Simulation summary

Compound & Space group & Theory & Net moment [μB per atom] \\
\hline
Ta5CoGe2 & I4/mcm & PBE & 0.00 \\
MgAl$_{2}$CS$_{2}$ & No. 164 & PBE & 0.00 \\
Fe$_{3}$AuB$_{2}$ & No. 191 & r2SCAN & 0.00 \\
Pa$_{2}$UAl & No. 131 & r2SCAN & 0.00 \\